DFT results

Ti5Si3 (P63/mcm), Fe on Ti's site, the lowest of the inequivalent sites, rich limits set by the pure elements or spontaneous vacancies, ignoring other compounds by RPBE on r²SCAN geometries (remark: not checked against measurements) → solution energy (Ti-rich, Fe from bulk Fe) 0.71 eV, solution energy (Si-rich, Fe from bulk Fe) -0.49 eV
Ta2N (P-31m), V on Ta's site by PBEsol on r²SCAN geometries (remark: not checked against measurements) → solution energy (against bulk V and bulk Ta) 0.22 eV
RhAl (Pm-3m), Bi on Al's site by PBEsol on r²SCAN geometries (remark: not checked against measurements) → solution energy (against bulk Bi and bulk Al) 4.79 eV
Ta_i in a-SiCN:H ([H] = 39 at.%), charge +3, Fermi level at mid-gap, mean over cells' lowest sites by HSE06 on r²SCAN geometries (remark: not checked against measurements; the glass is a bond-switching model; an electronic state is unsure; the glass settled further in some cells) → solution energy (against a free Ta atom) -1.96 eV
non-crystalline SnO2, one Ne atom, at one cell's lowest site, centred 1.88 Å from the nearest atom of the undisturbed glass, closest contact Ne to O 2.38 Å by rev-vdW-DF2 on r²SCAN+rVV10 geometries (remark: not checked against measurements; a learned potential made the glass) → solution energy (from the free gas, negative if bound) 0.87 eV
Si2Zr (No. 63), Li_Si, the lowest of the inequivalent sites, rich limits set by the pure elements or spontaneous vacancies, ignoring other compounds by r²SCAN (remark: not checked against measurements) → solution energy (Zr-rich, Li from bulk Li) -0.55 eV, solution energy (Si-rich, Li from bulk Li) 0.24 eV
V (No. 229), F_i, most stable site, F next to 6 V, F taken from HF with release of H2 by RPBE on rescaled r²SCAN geometries (remark: not checked against measurements; run without spin, though r2SCAN would give the crystal moments) → solution energy (without zero-point energy) 1.10 eV, solution energy (with zero-point energy from r2SCAN) 1.06 eV
AlCV2 (No. 194), Ca_V by PBEsol on r²SCAN geometries (remark: not checked against measurements) → solution energy (against bulk Ca and bulk V) 3.49 eV
an extra Co atom in hydrogenated amorphous silicon carbonitride (SiCN:H) with 21% H, charge 0, mean over cells' lowest sites by r²SCAN+rVV10 on r²SCAN geometries (remark: not checked against measurements; the glass is a bond-switching model; the guest binds to a flaw of the glass in some cells; the glass settled further in some cells) → solution energy (against bulk Co) 0.79 eV, solution energy (against a free Co atom) -4.11 eV
CZr (No. 225), Co_Zr by optB86b-vdW on r²SCAN geometries (remark: not checked against measurements) → solution energy (against bulk Co and bulk Zr) 5.61 eV
Zr (P63/mmc), B trapped at a vacancy, B next to 6 Zr, including the vacancy's formation, B taken from B2H6 with release of H2 by PBEsol on rescaled r²SCAN geometries (remark: not checked against measurements; a site further from the vacancy may bind it more) → solution energy (without zero-point energy) 1.83 eV, solution energy (with zero-point energy from r2SCAN) 1.49 eV
Si2W (No. 139), Ca_Si, rich limits set by the pure elements or spontaneous vacancies, ignoring other compounds by optB86b-vdW on r²SCAN geometries (remark: not checked against measurements; may not be converged with the cell's size) → solution energy (W-rich, Ca from bulk Ca) 2.87 eV, solution energy (Si-rich, Ca from bulk Ca) 3.33 eV
MoN (Pnma), Ga on Mo's site by optB86b-vdW on r²SCAN geometries (remark: not checked against measurements; the perfect host can distort, which makes this less sure) → solution energy (against bulk Ga and bulk Mo) 2.08 eV
B2Ti (No. 191), Be_Ti by RPBE on r²SCAN geometries (remark: not checked against measurements; may not be converged with the cell's size) → solution energy (against bulk Be and bulk Ti) 4.10 eV
MoP (No. 187), Mo-site vanadium, rich limits set by the pure elements or spontaneous vacancies, ignoring other compounds by optB86b-vdW on r²SCAN geometries (remark: not checked against measurements) → solution energy (Mo-rich, V from bulk V) -0.35 eV, solution energy (P-rich, V from bulk V) -1.73 eV
AlSc (No. 221), Ru_Sc by RPBE on r²SCAN geometries (remark: not checked against measurements; may not be converged with the cell's size) → solution energy (against bulk Ru and bulk Sc) 0.36 eV